| Crystal | Symmetry | Case | Theory | Adsorption energy of intact NH3 (r²SCAN) [eV] |
|---|---|---|---|---|
| ZrCuSiP | P4/nmm | (112) surface | DFT (r2SCAN) | -1.24 |
| ThCuAsP | P4/nmm | (102) surface | DFT (r2SCAN) | -1.05 |